Sb$_5$Sc$_4$Ti, slab model of the (001) surface, about 14 Å thick ({100} on the underlying cubic axes) by v2-sregTM → density of states within about 0.2 eV of the Fermi energy 0.334 states/eV per atom
HfZrRuRh [F-43m] by optB88-vdW (remark: doubtful: it includes the strain energy of another functional's geometry) → E$_{form}$ -0.82 eV per atom
Al$_2$Cu$_3$Y$_2$ [C2/m] by DFT-r2SCAN → average nearest-neighbor distance around Al (CN = 5) 2.586 angstrom
LiCa2ReO6 [C2/m], neutral O vacancy (2-fold site), 40-atom cell by optB86b-vdW (remark: doubtful: the moment doesn't fit the electron count, so bands are partly filled on this k-mesh) → total magnetic moment per cell 1.117 μ_B, highest spin magnetic moment among all atomic sites 0.556 μ_B
Co$_3$V [Pm-3m], zinc on the vanadium site (Zn$_{V}$), 1 in 8 by DFT-PBEsol → density of states within about 0.4 eV of the Fermi energy 1.173 states/eV per atom
AlAu$_2$Zr$_3$ [Fd-3m], copper on the gold site (CuAu), 1 in 8 by PET-OMat-S (machine-learned potential) → substitutional energy 0.55 eV
CSc$_2$ [P-3m1], gold on the scandium site (AuSc), 1 in 18 by DFT-PBEsol → density of states within about 0.4 eV of the Fermi energy 0.740 states/eV per atom
chalcopyrite As$_2$SiZn, germanium on the zinc site (GeZn), 6.25% Ge by DFT-r2SCAN → lattice parameter a 5.632 angstrom, lattice parameter c 10.92 angstrom, average bond length at the dopant site (4 nearest neighbors) 2.625 angstrom, atomic volume change ΔΩ/Ω$_0$ 0.909 %
CoMoP2 [P63/mmc], (10-10) surface, 14.2 Å film by PET-OMat-S (machine-learned potential) → surface energy 1.66 J/m²
(100)-oriented Au$_2$Cu$_5$Pd$_4$ surface [C2/m], 12.8 Å film by DFT-HSE06 → E$_{vac}$ − E$_F$ 4.68 eV
(11-20)-oriented RbSTl surface [P3m1], 10.7 Å film by BLYP → IP 3.61 eV
CoPtNi2Al2 [P4mm] by PET-OMat-S (machine-learned potential) → min. optical phonon freq. at Γ (imag. as negative) 104.1 1/cm
CaPtPdGa2 [P4/nmm] by DFT-PBEsol → density of states within about 0.4 eV of the Fermi energy 0.456 states/eV per atom
Ag$_8$Sn$_3$ [C2/m] by DFT (LDA) → density of states within about 0.4 eV of the Fermi energy 0.312 states/eV per atom
Al7P5As2 [Cm], Cd substituting for Al (site 6 of 7), 1 in 21 by MACE-MPA-0 (machine-learned potential) → substitutional energy 1.23 eV
(010)-oriented B$_2$Ni$_5$Zr surface [Immm], 15.2 Å film by HISS → E$_{vac}$ − E$_F$ 4.11 eV